At the r2SCAN level, the LaAuPb (1 0 0) surface [F-43m] shows a surface energy γ of 0.90 J/m^2. According to r2SCAN+D4, the LuTeBr (1 0 -2) surface [P21/m] has a surface energy γ of 0.19 J/m^2. According to r2SCAN, the ZrAu2Hg (3 3 1) surface [Fm-3m] has a surface energy γ of 1.22 J/m^2. At the r2SCAN+rVV10 level, the orthorhombic BeSiN2 (1 1 0) surface (remark: may be polar) shows a surface energy γ of 2.97 J/m^2. At the r2SCAN+rVV10 level, the spinel Y2CdSe4 (3 1 1) surface [Fd-3m] shows a surface energy γ of 0.75 J/m^2. According to r2SCAN+rVV10, the Ba2ZnBiN (1 0 0) surface [P21/m] has a surface energy γ of 0.66 J/m^2. According to PBE, the CsLaOs4P4 (0 0 1) surface [P4/mmm] has a surface energy γ of 0.26 J/m^2. According to r2SCAN, the (001) surface of Pt5AlP [P4/mmm] has a surface energy γ of 1.39 J/m^2. According to r2SCAN, the MoAl12 (1 0 0) surface [Im-3] has a surface energy γ of 1.26 J/m^2. At the r2SCAN level, the FeSi53 (1 1 1) surface [F-43m] shows a surface energy γ of 1.40 J/m^2. According to r2SCAN, the Mg2Ni3Si (10-11) surface [R-3m] (treated as non-magnetic) has a surface energy γ of 1.89 J/m^2. According to PBE, the Pt2Be (1 0 3) surface [I4/mmm] has a surface energy γ of 1.70 J/m^2. According to PBE, the CoBe3 (1 0 0) surface [Pm-3m] (treated as non-magnetic) has a surface energy γ of 2.36 J/m^2. According to r2SCAN+rVV10, the Ba3OTe (1 0 0) surface [Pnma] has a surface energy γ of 0.32 J/m^2. According to r2SCAN, the W2CO2 (0001) surface [R-3m] has a surface energy γ of 0.04 J/m^2. At the r2SCAN level, the LaMo3B3 (2 1 1) surface [Pm-3n] shows a surface energy γ of 1.21 J/m^2.